When Bi2FeAlO6 (#146) is calculated with revTPSS (remark: doubtful), the average electron effective mass is 5.71 mₑ.
We ran AM05 on Sr3Ti2SnO9 (P4/mmm) and found that its calculated bandgap is 1.84 eV.
We ran DFT (PBEsol) on FeCoPt2B2 (#42) and found that its atomic volume is 10.6 Å³ per atom.
When unstrained SiC (2H, P63mc) is measured, the band gap is 3.2 eV. When wurtzite silicon carbide (+2% biaxial strain in the (11-20) plane) is calculated with DFT (r2SCAN), the calculated bandgap is 2.53 eV.
We ran DFT (PBE) on GeBiGaSe4 (#119) and found that its electronic DOS in a window of about ±0.2 eV centered on the Fermi energy is 0.278 states/eV per atom.
We ran EAM (force field) on PdAuAg2 (#25) (-1% biaxial strain in the (001) plane) and found that its strain energy is 1.881 meV per atom and its average in-plane normal stress (+ tensile, − compressive) is -1.890 GPa.
We ran MACE-MPA-0 (machine-learned potential) on IrPtAu2 (#187) and found that its E_form is 0.24 eV/atom.
We ran DFT (PBE) on Ba3Fe2O6 (I4/mmm) and found that its electronic DOS in a window of about ±0.4 eV centered on the Fermi energy is 0.272 states/eV per atom, its spin polarization P close to the Fermi level is -54.27 % and its maximum local spin moment is 3.613 Bohr magnetons.